First-principles data

formula & symmetry & case & observed & theory & remark & E$_{form}$ [eV/atom] \\
\hline
CsNa2As & Pmmn & - & - & rSCAN & doubtful: it includes the strain energy of another functional's geometry & -0.48 \\
tetragonal TiPt$_9$Cu$_2$ & I4/mmm & ordered I4/mmm structure with 56% unlike-atom pairs & - & MACE-MPA-0 (machine-learned potential) & - & -0.38 \\
Ni2AgPt4 & Imm2 & - & - & r²SCAN & - & -0.01 \\
tetragonal Zr$_2$Ta$_3$NbN$_2$ & P4mm & - & - & r2SCAN+SOC & - & -0.95 \\
monoclinic BaTi$_2$TlO$_6$ & Cm & - & - & GGA-PBEsol & - & -2.53 \\
trigonal InAl$_5$AsSb$_5$ & P3m1 & - & - & rSCAN & doubtful: it includes the strain energy of another functional's geometry & -0.32 \\
1T-WSe2 & P-3m1 & - & WSe2 (P63/mmc): formation enthalpy -185.5 kJ/mol (powder, 298.15 K, fluorine combustion calorimetry) & HSE06+D3(BJ) & doubtful: it includes the strain energy of another functional's geometry & -0.29 \\
rhombohedral BaAgF$_6$ & R-3m & - & - & GGA-PBEsol & - & -2.06 \\